Computed values

zinc blende SiGe; PBE; calculated smallest direct gap: 1.306 eV
orthorhombic Li2TaNbO6 (space group #38), at a pressure of 5 GPa; PBEsol; lowest optical phonon at the zone centre (negative if imaginary): -46.19 cm⁻¹; mean electronic relative permittivity: 3.475; long-wavelength refractive index (mean over directions): 1.864
HfTi3N2 (space group Amm2), +0.5% uniaxial strain along [010]; PBEsol; lattice constant a: 3.062 Å; lattice constant b: 6.985 Å; lattice constant c: 7.203 Å; density: 7.547 g/cm³; mean distance to the nearest neighbour: 2.089 Å; shortest distance from N to its first shell of neighbours: 2.068 Å
rhombohedral La2ScAlO6 (space group #148), (0001) plane strained biaxially by +1.6%; PBEsol; hole mass (harmonic mean over directions): 0.984 m_e; energy relative to the unstrained cell: 6.691 meV/atom; mean in-plane stress, positive in tension: 5.815 GPa
orthorhombic Nd10CrGe2Si3 (space group #42); PBE; volume: 27 Å³ per atom
2H-WSe2, (0001) plane strained biaxially by +2.4%; PET-OMat-S+D3(BJ) (machine-learned potential); energy relative to the unstrained cell: 15.23 meV/atom; mean in-plane stress, positive in tension: 4.942 GPa
orthorhombic WFe2B3 (space group #63); PBE; volume: 9 Å³ per atom
CdI2, sheet; rSCAN (remark: doubtful); hole mass (harmonic mean over directions): 0.652 m_e
AlB3N4 (space group Pmm2), at 3 GPa; MACE-MPA-0+D3(BJ) (machine-learned potential); volume: 9 Å³ per atom
tetragonal Mn3Co3Ni4 (space group #99); MEAM (force field) (remark: without LO-TO splitting); highest zone-center phonon: 288 cm⁻¹
trigonal TaCrMoC3 (space group #156), (0001) plane strained biaxially by -2%; MACE-MPA-0 (machine-learned potential); energy relative to the unstrained cell: 14.55 meV/atom; mean in-plane stress, positive in tension: -12.01 GPa
trigonal SnGeSSe3 (space group #156), (0001) plane strained biaxially by -2.4%; PBE+D3(BJ); energy relative to the unstrained cell: 12.14 meV/atom; mean in-plane stress, positive in tension: -3.315 GPa
tetragonal Pb2HfTiO6 (space group #99), (100) plane strained biaxially by +1.5%; AM05; hole mass (harmonic mean over directions): 0.570 m_e
monoclinic Cd6TeS3Se2 (space group #8), (001) plane strained biaxially by +0.5%; r²SCAN; volume: 28 Å³ per atom
MnFePd3Ni3 (space group Pmmm), +2.4% uniaxial strain along [010]; PBEsol; density of states within about 0.2 eV of the Fermi level: 0.687 states/eV per atom; spin polarisation near the Fermi level: -39.61 %; largest spin moment on one atom: 3.665 μB; energy relative to the unstrained cell: 3.786 meV/atom; uniaxial stress, positive in tension: 4.083 GPa
trigonal Zn2SSe (space group #156); Stillinger-Weber (force field); volume: 21 Å³ per atom
trigonal NaMn7O7F (space group #156), +0.8% uniaxial deformation along [0001]; PBEsol (remark: not the ground state); largest spin moment on one atom: 4.457 μB
orthorhombic NbMo (space group #35), (001) plane strained biaxially by -1.5%, remaining dimensions unchanged; r²SCAN; calculated band gap: 0.0 eV
TiSi2 (space group Fm-3m); vdW-DF-cx (remark: doubtful: the cell is unstable against strain in DFT); elastic constant C11: 1.76 GPa; elastic constant C12: 133.0 GPa; elastic constant C44: -37.67 GPa
trigonal Ru5Co (space group #164), (0001) plane strained biaxially by +3%; PBE; density of states within about 0.4 eV of the Fermi level: 1.024 states/eV per atom; spin polarisation near the Fermi level: -7.84 %; largest spin moment on one atom: 1.271 μB; energy relative to the unstrained cell: 40.27 meV/atom; mean in-plane stress, positive in tension: 15.09 GPa
AlNbO4 (space group P21/c); PBEsol; transverse speed of sound in a polycrystal: 4.130 km/s; elastic Debye temperature: 653.6 K
monoclinic LaTi2SbO6 (space group #8); PBEsol; volume: 12 Å³ per atom
monoclinic NiPtCd2Al8 (space group #10); MACE-MPA-0 (machine-learned potential); volume: 19 Å³ per atom
AlB7P8 (space group Pmm2); r²SCAN+D3(BJ); calculated smallest direct gap: 0.805 eV